Simulation summary

Crystal; Space group; Case; Method; Remark; Formation energy from the elements [eV atom⁻¹]
CaMg4Y; P-6m2; -; PW91; doubtful: it includes the strain energy of another functional's geometry; -0.10
GeSi3; P21/m; -; SevenNet-0 (machine-learned potential); -; 0.00
Sc4Y2AlGaN8; Fmmm; -; PET-OMAD-S (machine-learned potential); -; -1.61
CdZnCl4; C2/m; two-dimensional crystal, 1 ML; PBEsol+D3(BJ); -; -1.21
3R-NbS2; R3m; two-dimensional crystal, 1 ML; DFT (LDA); doubtful: it includes the strain energy of another functional's geometry; -1.17
Nb2CN; P3m1; -; DFT-PBE; -; -0.39
Nb5Te2S2; C2/m; -; PET-OMat-S (machine-learned potential); -; -0.64
ReAg2Cl6; R-3; -; DFT (LDA); doubtful: it includes the strain energy of another functional's geometry; -0.64